Simulation summary

At the PBEsol level, Mo3Rh2Co (P-6m2) shows a transverse sound velocity v_t of the polycrystalline aggregate of 3.053 km/s and a Θ_D (elastic) of 425.3 K.

At the PBEsol level, ordered ZrTe0.5S0.5 (Pmc2_1, #26) shows a transverse sound velocity v_t of the polycrystalline aggregate of 2.612 km/s and a Θ_D (elastic) of 311.3 K.

At the PBEsol level, AlIn2N3 (Imm2, #44) shows a transverse sound velocity v_t of the polycrystalline aggregate of 3.404 km/s and a Θ_D (elastic) of 474.2 K.

At the PBEsol level, In2AlPSb2 (Cm) shows a transverse sound velocity v_t of the polycrystalline aggregate of 2.310 km/s and a Θ_D (elastic) of 248.7 K.

According to PBEsol, EuMoCoP2 (I-4m2, #119) has a transverse sound velocity v_t of the polycrystalline aggregate of 2.766 km/s and a Θ_D (elastic) of 361.6 K.

According to PET-OMAD-S (machine-learned potential), Ti4Ni3PtGe4 (P-43m, #215) has a transverse sound velocity v_t of the polycrystalline aggregate of 3.175 km/s and a Θ_D (elastic) of 424.0 K.

At the PET-OMat-S (machine-learned potential) level, Ag2ScGaSSe3 (P1) shows a transverse sound velocity v_t of the polycrystalline aggregate of 1.561 km/s and a Θ_D (elastic) of 177.5 K.

At the PET-OMat-S (machine-learned potential) level, ScPdCu2Ni2 (Imm2) shows a transverse sound velocity v_t of the polycrystalline aggregate of 2.807 km/s and a Θ_D (elastic) of 394.3 K.

According to PBEsol, MgCd2SeTe2 (Cm, #8) has a transverse sound velocity v_t of the polycrystalline aggregate of 1.635 km/s and a Θ_D (elastic) of 173.1 K.

According to Stillinger-Weber (force field), CdHgZn4S2Te4 (C222) has a transverse sound velocity v_t of the polycrystalline aggregate of 1.975 km/s and a Θ_D (elastic) of 220.3 K.

According to PET-OMat-S (machine-learned potential), Pb6S2TeSe3 (Cm, #8) has a transverse sound velocity v_t of the polycrystalline aggregate of 1.686 km/s and a Θ_D (elastic) of 180.5 K.

At the SevenNet-l3i5+D3(BJ) (machine-learned potential) level, Ba2CaB2Se4S2 (P-1, #2) shows a transverse sound velocity v_t of the polycrystalline aggregate of 1.823 km/s and a Θ_D (elastic) of 205.9 K.

According to PBEsol, NaMoCl6 (R-3, #148) has a transverse sound velocity v_t of the polycrystalline aggregate of 1.460 km/s and a Θ_D (elastic) of 166.5 K.

According to PBEsol, ordered Ga0.75Al0.25As0.75Sb0.25 (Amm2, #38) has a transverse sound velocity v_t of the polycrystalline aggregate of 2.766 km/s and a Θ_D (elastic) of 316.4 K.

According to PBEsol, BaMnSn (P4/nmm, #129) has a transverse sound velocity v_t of the polycrystalline aggregate of 1.871 km/s and a Θ_D (elastic) of 201.3 K.

At the PBEsol level, BeZnCd2Se4 (P-42m, #111) shows a transverse sound velocity v_t of the polycrystalline aggregate of 2.089 km/s and a Θ_D (elastic) of 243.5 K.

At the PBEsol level, Ca2CoO3 (P-3m1, #164) shows a transverse sound velocity v_t of the polycrystalline aggregate of 3.245 km/s and a Θ_D (elastic) of 477.8 K.

At the rVV10+SOC level, ordered Cs0.5Rb0.5Li2As0.5P0.5 (Pmm2, #25) shows a transverse sound velocity v_t of the polycrystalline aggregate of 2.035 km/s and a Θ_D (elastic) of 229.8 K.

According to PET-MAD-S 1.6 (machine-learned potential), NaCuHgSnSSe3 (P1, #1) has a transverse sound velocity v_t of the polycrystalline aggregate of 1.605 km/s and a Θ_D (elastic) of 180.6 K.

According to PBEsol, Ru3ZnSiGe (I4/mmm, #139) has a transverse sound velocity v_t of the polycrystalline aggregate of 2.951 km/s and a Θ_D (elastic) of 419.1 K.

According to PBEsol, MgGa2Se2STe (P1) has a transverse sound velocity v_t of the polycrystalline aggregate of 2.013 km/s and a Θ_D (elastic) of 225.8 K.

At the PET-OMAD-S (machine-learned potential) level, HfVTa4Nb4 (P-1) shows a transverse sound velocity v_t of the polycrystalline aggregate of 1.466 km/s and a Θ_D (elastic) of 190.8 K.

At the GFN1-xTB (tight binding) level, B2NP (P3m1, #156) shows a transverse sound velocity v_t of the polycrystalline aggregate of 7.519 km/s and a Θ_D (elastic) of 1187 K.

According to SevenNet-l3i5 (machine-learned potential), Sr2Pd2FeRuGe4 (C222, #21) has a transverse sound velocity v_t of the polycrystalline aggregate of 2.043 km/s and a Θ_D (elastic) of 252.7 K.